DFT results

r2SCAN with half a core hole gives an O atom (neighbours Zn at 1.88 Å (which has 4 O), Zn at 2.01 Å (4 O), Zn at 2.09 Å (4 O), In at 2.20 Å (5 O)) in amorphous InGaZnO4 with a low mass density of 5.24 g cm⁻³ (quenched structure 3, no defects, broadening of 1 eV, energy axis shifted so the ZnO peak matches experiment) (remark: such values missed their lab check; a learned potential made the glass) a leading-edge position of the O K-edge XAS at σ_abs = 0.25 Mb of 531.67 eV, an O K-edge XAS intensity-weighted average energy (IWAE, 528–548 eV) of 538.66 eV, an E_peak (O K-edge XAS, peak 1 of 2) of 536.3 eV and a hν at the 2nd of 2 O K-edge absorption maxima of 540.4 eV.